Calculated properties

Sr2ZrSnO6 (P4/mmm)
functional: AM05
remark: doubtful
hole mass (harmonic mean over directions): 1.162 m_e

K2TaNbO6 (Pm, monoclinic), -4.5% (001) biaxial strain
functional: GGA-PBEsol
volume: 13.3 Å³ per atom